DFT results

OFR2 gives orthorhombic ZrNiGe (Pnma) a density of electronic states g(E) within roughly 0.4 eV on either side of the Fermi level of 0.471 states/eV per atom.

PBEsol+SOC predicts that tetragonal EuAgSF (P4/nmm) (remark: doubtful: the average over energy may be far from the value at the Fermi level itself, and can even change the other way) has a density of electronic states g(E) within roughly 0.2 eV on either side of the Fermi level of 1.406 states/eV per atom.